Simulation summary

* Cl substituting for Si at the Σ3 (112)[1-10] symmetric tilt grain boundary in fluorite CoSi2, solute coverage 0.96 atoms/nm²: RPBE (remark: not checked against measurements) most-stable-site segregation energy, bulk CoSi2 same-site reference, negative when bound -1.09 eV